{"compound": "o-hafnium dioxide", "space_group": "No. 29", "system": "complex of aluminum substituting for hafnium and aluminum substituting for hafnium (Al_Hf–Al_Hf), charge -1, spin 1/2, about C1 symmetry, nucleus: Hf with 7 O at 2.05 to 2.31 Å, 3.56 Å from the atom with the most spin", "method": "DFT-HSE06", "remark": "this charge is never the stable one; the electron may be partly the host's own", "N↑ − N↓ in the atom's Voronoi cell [electrons]": 0.000}
{"compound": "a-In–Ga–Zn–O with cation ratio In:Ga:Zn = 5:1:3", "system": "O atom (neighbours Zn at 1.92 Å (which has 5 O), In at 2.12 Å (5 O), Zn at 2.13 Å (4 O), In at 2.17 Å (6 O); 2.51 Å from the defect) at interstitial H (charge -1; as H on metal; nearest metals Zn at 1.7 Å, In at 1.9 Å, In at 2.7 Å, In at 3.3 Å and Ga at 3.3 Å)", "method": "HSE06 ΔSCF on r2SCAN geometries", "remark": "not checked against measurements; a learned potential made the glass; usually not the lowest form at this charge; without the cell's charged background, about 0.2 eV higher per unit of positive charge", "ΔBE(O 1s) relative to the O mean in the defect-free film [eV]": -0.70}
{"compound": "α-aluminium oxide", "space_group": "No. 167", "system": "complex of carbon substituting for aluminum and the aluminum vacancy (C_Al–V_Al), ground-state structure at each charge state q", "method": "DFT-HSE06", "remark": "the spin is unsure; the supercell may bias an open shell's anisotropy; not checked against measurements", "ΔE^f (q = 0, hydrostatic, ΔV/V0 = -1.5%) [meV]": 117, "ΔE^f (q = 0, hydrostatic, ΔV/V0 = +1.5%) [meV]": -145, "ΔE_form (-2% biaxial strain, (001) plane, q = 0) [meV]": -183, "ΔE_form (+2% biaxial strain, (001) plane, q = 0) [meV]": -49, "formation enthalpy change of the defect in charge state 0 with uniaxial loading along [100] to -1% strain, preferred orientation [meV]": -33, "formation enthalpy change of the defect in charge state 0 with uniaxial loading along [100] to +1% strain, preferred orientation [meV]": -8}
{"compound": "product complex of the gas-phase ligand exchange Al(CH3CH(CH3)O)(CH3)2 + GeH4 → AlH(CH3)2 + GeH3OCH(CH3)2", "system": "spin singlet", "method": "ωB97X-D3(BJ)", "Ge-O bond distance (bond that forms during the reaction) [Å]": 1.84, "Mayer bond order for the germanium–oxygen bond established in the course of the reaction": 0.75}